r2SCAN+rVV10 gives amorphous Al$_{0.46}$Lu$_{0.38}$Hf$_{0.16}$O$_{1.58}$ (remark: a learned potential made the glass; this method failed its lab check; its conductivities tend to be low) a thermal conductivity (Allen-Feldman, 600 K) of 0.896 W m⁻¹ K⁻¹. r²SCAN predicts that amorphous Co74P21Ga5 (remark: a learned potential made the glass) has a dens. of 8.03 g cm⁻³.